According to GGA-PBEsol, the NiCu2(1 1 1) surface (Fm-3m) (6.3 Å thick) has a computed E_gap of 0.00 eV. At the r2SCAN+rVV10 level, ScInO3 (R-3) shows a computed E_gap of 3.90 eV.